[DFT-r2SCAN] rhombohedral TaMnZn (R3̄m, #166): computed Eg = 0.00 eV
[DFT-r2SCAN] monoclinic CuCrTiS₄ (P2, #3): number of electrons in occupied 3d states per Cu atom = 9.7, centre of gravity of the occupied Cu 3d states with respect to the top of the valence band = -2.21 eV, number of electrons in occupied 3d states per Cr atom = 4.8, centre of gravity of the occupied Cr 3d states with respect to the top of the valence band = -2.66 eV, number of electrons in occupied 3d states per Ti atom = 2.6, centre of gravity of the occupied Ti 3d states with respect to the top of the valence band = -3.50 eV
[r²SCAN+rVV10] triclinic C₉H₁₄EuN₃O₁₀S₃ (P1̄, #2): hole effective density of states (Nv) at 300 K = 5e+20 per cm³, E(VB) − E(VB−1) in the spin channel of the valence-band maximum = 0.03 eV, separation of the valence-band edges of the two spin channels = 0.01 eV
[r²SCAN+rVV10] tetragonal ZnInAlSe₄ (I4̄, #82): mean atomic volume = 25.2 A^3/atom
[DFT-r2SCAN] tetragonal HfZr₂Ga₂ (P4/mbm, #127): E_form = -0.60 eV per atom
[DFT-r2SCAN] hexagonal Ca₂LaGa₆ (P6/mmm, #191): wavelength of the reflectance dip = 480 nm, R_min at the reflectivity dip = 38 %
[r²SCAN shifted to the HSE06 gap] tetragonal BaSrAg₂Te₂F₂ (P4mm, #99): computed absorption threshold measured from the band-gap energy = 0.05 eV, direct absorption edge (α = 10 μm⁻¹) = 3.27 eV, α_direct at λ = 589 nm = 0.00 per μm, maximum theoretical PV efficiency for a 0.5-micrometer-thick absorber (direct absorption only) = 14.9 %
[DFT-r2SCAN] tetragonal Ba₅Tm₈Zn₄O₂₁ (I4/m, #87): bulk modulus = 139 GPa
[DFT-r2SCAN] cubic HfIrPdZn (F4̄3m, #216): wavelength of the reflectance dip = 480 nm, R_min at the reflectivity dip = 35 %
[DFT-r2SCAN] Li3Nd2PmSe6 (C2/m): ΔE(VB1–VB2) = 0.17 eV
[r²SCAN+rVV10 shifted to the HSE06 gap] monoclinic Na₂NdAcTe₄ (P2/m, #10): index of refraction for 589 nm light polarized perpendicular to the bc-plane = 2.75, index of refraction along c at a wavelength of 589 nm = 2.96, real part of the refractive index for E ∥ b at 589 nm = 2.97
[DFT-r2SCAN] tetragonal FeCo₄ (I4/m, #87): DOS at the Fermi level = 0.73 per eV per atom